Computed values

Formula  System  Functional  Remark  Result
the gas-phase reaction GeMe3(iBu) → GeHMe3 + Me2C=CH2  -  r²SCAN-D4//PBE0-D3(BJ)  not checked against measurements  298 K reaction enthalpy 93.1 kJ/mol
HfO2/SiO2 on Si0.5Ge0.5(001) strained to Si  Si atom (bonded to 2 Si at 2.31 to 2.38 Å and 2 Ge at 2.37 to 2.41 Å; 1.8 Å into the Si0.5Ge0.5 from the Si0.5Ge0.5/SiO2 interface at the channel's lower face) in a stack  HSE06  one small model of the interface; the alloy is an ordered stand-in  ground-state IAO charge of Si -0.11 e
wurtzite Al0.83Sc0.17N with Ga on 8.33% of the cation sites  stress-free, one quasi-random Al36Sc8Ga4N48 cell, lowest unconstrained path found for polarization reversal in 48 formula units  r2SCAN  not checked against measurements  polarisation switching barrier 75.4 meV per formula unit
gas-phase dissociative ionization e⁻ + BH2(NHtBu) → BH(NHtBu)⁺ + H + 2 e⁻  -  r²SCAN-D4//ωB97X-D3(BJ)  not checked against measurements  thermochemical threshold at 0 K 10.61 eV
amorphous-phase InGaZnO<sub>4</sub>  O atom (bonded to 1 In, 1 Ga and 1 Zn; 3.55 Å from the defect) at interstitial H (charge -1; as a hydroxyl; nearest metals Ga at 2.4 Å, Ga at 2.4 Å, Zn at 2.6 Å, Zn at 3.1 Å and Zn at 3.1 Å)  r2SCAN  such values missed their lab check; a learned potential made the glass; metals trap two of the electrons, and in HSE06 such forms are almost never as stable as charge +1; includes a lasting rearrangement of the glass; the sign means little, as η is near 1  NQCC C_Q for ¹⁷O -2.96 MHz; electric field gradient asymmetry parameter 0.99
amorphous indium gallium oxide with an atomic In:Ga ratio of 2:1  O atom (neighbours Ga at 1.87 Å (which has 5 O), Ga at 1.99 Å (5 O), In at 2.08 Å (6 O); 2.54 Å from the defect) at interstitial H (charge -1; as H on metal; nearest metals In at 1.9 Å, In at 1.9 Å, Ga at 2.5 Å, Ga at 2.6 Å and In at 3.2 Å)  HSE06 on r²SCAN geometries  such values missed their lab check; a learned potential made the glass; usually not the lowest form at this charge; includes a lasting rearrangement of the glass  NQCC C_Q for ¹⁷O 5.19 MHz; electric field gradient asymmetry parameter 0.53
amorphous carbon-doped silicon oxide (SiCOH) with a methyl/Si molar ratio of two thirds (represented by Si<sub>27</sub>C<sub>18</sub>O<sub>45</sub>H<sub>54</sub>)  reaction Si-CH3 + NH3 → Si-NH2 + CH4 of one molecule with one Si-CH3 bond, one bond selected for low E<sub>TS</sub>, r = 1.83 Å, θ(Si–C–X) = 110°/110°/112°, nearest neighbors of attacked Si: 3 O and 1 C, of leaving C: 3 H and 1 Si  r²SCAN on r²SCAN+rVV10 geometries  not checked against measurements; the glass is a bond-switching model  reactant complex energy with respect to the isolated molecule and the empty glass 0.51 eV
low quartz (SiO<sub>2</sub>)  Si<sub>i</sub>, global-minimum configuration found for each charge state  HSE06  a doubtful state; depends on the cell's size; not checked against measurements  formation energy relative to the unstrained crystal at -1.5% hydrostatic volume strain, charge +4, Fermi energy at the valence band edge 20 meV; formation energy relative to the unstrained crystal at +1.5% hydrostatic volume strain, charge +4, Fermi energy at the valence band edge -3 meV; ΔE<sub>form</sub> (-2% biaxial strain, (001) plane, q = +4, E<sub>F</sub> at VBM) 49 meV; ΔE<sub>form</sub> (+2% biaxial strain, (001) plane, q = +4, E<sub>F</sub> at VBM) 17 meV; change in defect formation energy at -1% strain under uniaxial stress along [100] for charge state +4, most favorable orientation, Fermi level at the VBM -12 meV; change in defect formation energy at +1% strain under uniaxial stress along [100] for charge state +4, most favorable orientation, Fermi level at the VBM 28 meV
gaseous AlMe2(NEtMe)⁺  doublet, cation of: (ethylmethylamido)dimethylaluminium  ωB97X-D3(BJ)  -  stockholder (Hirshfeld) charge on Al 0.64 e; Hirshfeld charge per methyl ligand -0.10 e; NMeEt ligand charge (Hirshfeld) 0.55 e; Hirshfeld spin on Al 0.03; Hirshfeld spin population of each methyl group bound to the central atom 0.02; Hirshfeld spin on the ethylmethylamide ligand 0.93
gaseous SeEtF⁺  doublet, cation of: ethylfluoroselenium  ωB97X-D3(BJ)  -  centre-to-ligand Se–C distance 1.907 Å; R_Se–F 1.689 Å; carbon–selenium–fluorine angle 98 °
F on O's site in amorphous In-Zn oxide (In:Zn = 1:3)  at an O site originally bonded to Zn at 1.97 Å, Zn at 1.99 Å, Zn at 2.06 Å, In at 2.22 Å, Fermi level at the conduction band minimum, against ½F2 and ½O2  HSE06  a learned potential made the glass; not checked against measurements; one site in one model  formation energy in charge state +1 -1.02 eV; formation energy in charge state -1 2.63 eV
clean Pnma-NiSi(010) (shortest cell edge along b)  etch step SF6(g) → 2 F (each on 1 Si) + SF4 (on 1 Ni), where the SF4 is held only through its F, with no bond from its S to the surface (SF6 breaking its S-F bond), simulation cell with a 1.13 nm² cross-section parallel to the surface  RPBE//r²SCAN+rVV10  not checked against measurements; the surface is metastable, as it has a lower form  ΔE<sub>ads</sub> before reaction (negative if bound) 0.15 eV; reaction energy referenced to the separated reactants -4.51 eV